CaAlSiH (P3m1) by HSE06 => computed band gap 0.9 eV
Zr2Zn3Al3 (Im-3m) by r2SCAN => computed band gap 0.0 eV